WC-type CMo was studied in vdW-DF-C09, where its calculated band gap Eg equals 0.0 eV. In the lab, CMo (phase not stated) shows a band gap of 0 eV (a metal, no gap).
α-quartz BeF2 (P3121) was studied in GW (G0W0@PBE), where its calculated band gap Eg equals 12.9 eV.
TaMoN (P3m1) (on the lattice of HfMoN) was studied in WC, where its calculated band gap Eg equals 0.0 eV.
Within DFT (PBE), rock-salt NZr (Fm-3m, cubic) (+1.5% shear deformation between [110] and [001]) is found to have a calculated band gap Eg of 0.0 eV. Measurements on unstrained NZr (NaCl type, Fm-3m) find a band gap of 0 eV (a metal, no gap).
Ir (+5.4% shear deformation between [001] and [110]) was studied in DFT (PBEsol), where its calculated band gap Eg equals 0.0 eV. When unstrained Ir (fcc, Fm-3m) is measured, the band gap is 0 eV (a metal, no gap).
OZn (F-43m, cubic) (uniaxial [110] strain of -1.2%) was studied in DFT (PBE), where its calculated band gap Eg equals 0.6 eV. As measured, unstrained OZn (zinc blende, F-43m) has a band gap of 3.27 eV.
AlZr₃ (Pm-3m, cubic) (at 2 GPa) was studied in r2SCAN meta-GGA, where its calculated band gap Eg equals 0.0 eV. Experimentally, AlZr3 (Pm-3m) at ambient pressure has a band gap of 0 eV (a metal, no gap).
Within r2SCAN meta-GGA, Heusler AlFe₂V is found to have a calculated band gap Eg of 0.2 eV.
calcite CCaO₃ (R-3c, rhombohedral) was studied in rSCAN, where its calculated band gap Eg equals 5.7 eV.
Within HSEsol, O3-NaScO2 (R-3m) is found to have a calculated band gap Eg of 5.8 eV.
Within GW (G0W0@PBE), O₄SiTi (I-4m2, tetragonal) (uniaxial [110] strain of +2.4%) is found to have a calculated band gap Eg of 4.0 eV.
Within DFT-LDA, PdB (Pnma) is found to have a calculated band gap Eg of 0.0 eV.